{"compound": "NbWCo4", "space_group": "F-43m", "method": "r2SCAN+rVV10", "remark": "doubtful: it includes the strain energy of another functional's geometry", "energy of mixing from NbCo2 and WCo2 in the Fd-3m structure [meV/atom]": -40.39}
{"compound": "Nb7WCo16", "space_group": "P-43m", "method": "HSE06", "remark": "doubtful: the cell and its end members may not have kept one structure", "energy of mixing from NbCo2 and WCo2 in the Fd-3m structure [meV/atom]": 68.09}